Simulation summary

scalar-relativistic r²SCAN gives an isolated Tc⁰–Ru⁰ atom pair (lowest-energy electronic solution found, interaction potential in units of the bare nucleus–nucleus Coulomb energy) (remark: not checked against measurements) a screening function Φ(R = 0.3 Å) of 0.123, a screening function Φ(R = 0.35 Å) of 0.0980, a screening function Φ(R = 0.4 Å) of 0.0780, a screening function Φ(R = 0.45 Å) of 0.0618, a screening function Φ(R = 0.5 Å) of 0.0500 and a screening function Φ(R = 0.6 Å) of 0.0341. scalar-relativistic r²SCAN predicts that an isolated P⁰–Au⁰ atom pair (lowest-energy electronic solution found, interaction potential in units of the bare nucleus–nucleus Coulomb energy) (remark: not checked against measurements) has a screening function Φ(R = 1.2 Å) of 0.00348, a screening function Φ(R = 1.3 Å) of 0.00230, a screening function Φ(R = 1.4 Å) of 0.00146, a screening function Φ(R = 1.5 Å) of 0.000866, a screening function Φ(R = 1.6 Å) of 0.000439 and a screening function Φ(R = 1.8 Å) of -6.94e-05. scalar-relativistic r²SCAN gives an isolated W⁰–Tl⁰ atom pair (lowest-energy electronic solution found, interaction potential in units of the bare nucleus–nucleus Coulomb energy) (remark: not checked against measurements) a screening function Φ(R = 0.45 Å) of 0.0411, a screening function Φ(R = 0.5 Å) of 0.0318, a screening function Φ(R = 0.6 Å) of 0.0196, a screening function Φ(R = 0.7 Å) of 0.0127, a screening function Φ(R = 0.8 Å) of 0.00843 and a screening function Φ(R = 0.9 Å) of 0.00570. scalar-relativistic r²SCAN gives an isolated K⁰–Au⁰ atom pair (lowest-energy electronic solution found, interaction potential in units of the bare nucleus–nucleus Coulomb energy) (remark: not checked against measurements) a screening function Φ(R = 2.2 Å) of -0.000142 and a screening function Φ(R = 2.4 Å) of -0.000252. scalar-relativistic r²SCAN predicts that an isolated V⁰–Hf⁰ atom pair (lowest-energy electronic solution found, interaction potential in units of the bare nucleus–nucleus Coulomb energy) (remark: not checked against measurements) has a screening function Φ(R = 0.3 Å) of 0.116, a screening function Φ(R = 0.35 Å) of 0.0902, a screening function Φ(R = 0.4 Å) of 0.0701, a screening function Φ(R = 0.45 Å) of 0.0547, a screening function Φ(R = 0.5 Å) of 0.0433 and a screening function Φ(R = 0.6 Å) of 0.0281. scalar-relativistic r²SCAN gives an isolated Be⁰–Ar⁰ atom pair (lowest-energy electronic solution found, interaction potential in units of the bare nucleus–nucleus Coulomb energy) (remark: not checked against measurements) a screening function Φ(R = 0.3 Å) of 0.234, a screening function Φ(R = 0.35 Å) of 0.192, a screening function Φ(R = 0.4 Å) of 0.158, a screening function Φ(R = 0.45 Å) of 0.131, a screening function Φ(R = 0.5 Å) of 0.111 and a screening function Φ(R = 0.6 Å) of 0.0840. scalar-relativistic r²SCAN gives an isolated Ar⁰–Lu⁰ atom pair (lowest-energy electronic solution found, interaction potential in units of the bare nucleus–nucleus Coulomb energy) (remark: not checked against measurements) a screening function Φ(R = 0.7 Å) of 0.0210, a screening function Φ(R = 0.8 Å) of 0.0148, a screening function Φ(R = 0.9 Å) of 0.0104, a screening function Φ(R = 1 Å) of 0.00749, a screening function Φ(R = 1.1 Å) of 0.00548 and a screening function Φ(R = 1.2 Å) of 0.00405. scalar-relativistic r²SCAN gives an isolated Na⁰–Xe⁰ atom pair (lowest-energy electronic solution found, interaction potential in units of the bare nucleus–nucleus Coulomb energy) (remark: not checked against measurements) a screening function Φ(R = 2 Å) of 0.000975, a screening function Φ(R = 2.2 Å) of 0.000562, a screening function Φ(R = 2.4 Å) of 0.000324, a screening function Φ(R = 2.6 Å) of 0.000191, a screening function Φ(R = 2.8 Å) of 0.000115 and a screening function Φ(R = 3 Å) of 7.2e-05.